First-principles data

We ran HISS on Al_Ga+F near the a-SiO2/a-InGaZnO4 interface (model 2) (a-InGaZnO4 side of interface 1, d = 6.4 Å) (remark: one site in one model; the passivant doesn't stay bonded at the defect; includes a wider rearrangement of the stack; the same calculation in HSE06 missed its lab check) and found that its defect level (+1/-1) above EV of a-InGaZnO4 is 1.87 eV.